{"compound": "wurtzite gallium(III) nitride", "space_group": "P63mc, No. 186", "system": "As on the N site (AsN), net spin 1 μB at charge +1 and 0 μB at charge 0", "method": "HISS", "remark": "this method missed its lab check", "(0/+1) level relative to the valence band maximum [eV]": 0.62, "(0/+1) level's depth below the conduction band minimum [eV]": 3.44, "measured": "GaN (P63mc): defect level above the valence band = 0.6 eV (for As, donor-like state, approximate value)"}
{"compound": "ZrO2", "space_group": "P42/nmc", "system": "Sn on Zr's site", "method": "G₀W₀@r2SCAN + r2SCAN relaxation energies", "remark": "the host's gap may be too narrow; the carriers probably lie mostly on the host's atoms; not converged with the cell's size; not checked against measurements", "(-2/0) level relative to the valence band maximum [eV]": 4.53}
{"compound": "4H-carborundum", "system": "K on the C site (KC), on the 2b site with 4 Si neighbours at a mean 1.88 Å", "method": "HSE06", "remark": "a charge may not be stable; the host's gap may be too narrow", "(0/+1) level relative to the valence band maximum [eV]": 2.24, "(0/+1) level's depth below the conduction band minimum [eV]": 0.90, "(-1/0) level relative to the valence band maximum [eV]": 2.44, "(-1/0) level's depth below the conduction band minimum [eV]": 0.70}
{"compound": "2H-molybdenum(IV) sulfide", "system": "F on the S site (FS)", "method": "HSE06", "remark": "a charge may not be stable; this method missed its lab check", "(-1/0) level relative to the valence band maximum [eV]": 1.37, "(-1/0) level's depth below the conduction band minimum [eV]": 0.08}
{"compound": "zinc blende Si0.5Ge0.5", "system": "Mn on the Si site (MnSi), an ordered alloy, in its lowest form at each charge", "method": "r²SCAN", "remark": "not checked against measurements", "(-2/-1) level relative to the valence band maximum [eV]": 0.63, "dε(-1/-2)/dP, referenced to the VBM [meV/GPa]": 12, "pressure dependence of the (-1/-2) level depth below EC, d(EC − ET)/dP [meV/GPa]": -30}
{"compound": "B-tantalum(V) oxide", "system": "interstitial Mo atom (Mo_i)", "method": "r2SCAN with HSE06 band edges", "remark": "a lower state may be missing; less sure for a partly filled d or f shell; a charge may not be stable; the host's gap is unsure", "(+2/+3) level relative to the valence band maximum [eV]": 3.29, "(+2/+3) level's depth below the conduction band minimum [eV]": 1.45, "(+1/+2) level relative to the valence band maximum [eV]": 3.35, "(+1/+2) level's depth below the conduction band minimum [eV]": 1.39}
{"compound": "alpha-Si3N4", "space_group": "P31c", "system": "H on N's site, on the 2a site with 3 Si neighbours at a mean 1.73 Å", "method": "r2SCAN with HSE06 band edges", "remark": "a charge may not be stable; an unsure finite-size correction; the carriers may be the host's own; the host's gap may be too narrow", "(-4/-2) level relative to the valence band maximum [eV]": 5.90, "(-4/-2) level's depth below the conduction band minimum [eV]": 0.23}
{"compound": "m-hafnium dioxide", "system": "interstitial Ar atom (Ar_i)", "method": "G₀W₀@r2SCAN + r2SCAN relaxation energies", "remark": "the carriers may be the host's own; a lower state may be missing; the host's gap may be too narrow; the carriers probably lie mostly on the host's atoms; not converged with the cell's size; not checked against measurements", "(0/+2) level relative to the valence band maximum [eV]": 1.67, "(-1/0) level relative to the valence band maximum [eV]": 5.80}
{"compound": "cubic Y2O3", "space_group": "Ia-3", "system": "N on O's site next to a vacancy of O, in its lowest form at each charge", "method": "HSE06", "remark": "its two charges lie on unlike sites or axes; not checked against measurements", "(0/+1) level relative to the valence band maximum [eV]": 3.52, "dε(+1/0)/dP, referenced to the VBM [meV/GPa]": -4, "pressure dependence of the (+1/0) level depth below EC, d(EC − ET)/dP [meV/GPa]": 33}
{"compound": "Pb2ZrTiO6", "space_group": "R3m", "system": "Sn on Pb's site, on the 3a site with 9 O neighbours at a mean 2.77 Å", "method": "HSE06", "remark": "the host's gap is unsure", "(0/+2) level relative to the valence band maximum [eV]": 1.28, "(0/+2) level's depth below the conduction band minimum [eV]": 2.65}
{"compound": "diamond cubic Si", "space_group": "Fd-3m", "system": "Fe on Si's site, in its lowest form at each charge", "method": "r²SCAN", "remark": "the spin is unsure", "(-1/0) level relative to the valence band maximum [eV]": 0.35, "dε(0/-1)/dP, referenced to the VBM [meV/GPa]": 6, "pressure dependence of the (0/-1) level depth below EC, d(EC − ET)/dP [meV/GPa]": -23}
{"compound": "Sn_Te in free-standing monolayer 2H-MoTe2", "method": "HSE06", "remark": "the defect holds the carrier little better than the perfect sheet does; such values missed their lab check", "(-2/-1) level relative to the valence band maximum [eV]": 1.64, "(-2/-1) level's depth below the conduction band minimum [eV]": -0.07, "absolute (-1/-2) transition level (vacuum level = 0) [eV]": -3.58}
{"compound": "ordered Hf0.5Zr0.5O2", "space_group": "Pc, No. 7", "system": "Mg-H pair (Mg_Hf–H_i), an ordered alloy, in its lowest form at each charge", "method": "HSE06", "remark": "the pair may not be bound; not checked against measurements", "(-3/-1) level relative to the valence band maximum [eV]": 4.44, "dε(-1/-3)/dP, referenced to the VBM [meV/GPa]": 13, "pressure dependence of the (-1/-3) level depth below EC, d(EC − ET)/dP [meV/GPa]": -2}
{"compound": "α-Ga2O3", "space_group": "R-3c", "system": "B on Ga's site", "method": "DD-RSH-CAM", "remark": "the carriers may be the host's own; a charge may not be stable; the host's gap may be too wide", "(+3/+4) level relative to the valence band maximum [eV]": 1.49, "(+3/+4) level's depth below the conduction band minimum [eV]": 4.41}
{"compound": "an extra Li atom in amorphous Al2SiO5", "system": "mean over cells' lowest sites", "method": "DD-PBE0 on r2SCAN geometries", "remark": "not checked against measurements; a learned potential made the glass; charge or spin leaves the guest in some cells; an electronic state is unsure", "(0/+1) level relative to the valence band maximum [eV]": 6.92}
{"compound": "wurtzite CdS", "space_group": "P63mc", "system": "interstitial C", "method": "r2SCAN+rVV10 with HSE06 band edges", "remark": "a lower state may be missing; a charge may not be stable", "(+1/+2) level relative to the valence band maximum [eV]": 0.62, "(+1/+2) level's depth below the conduction band minimum [eV]": 1.61}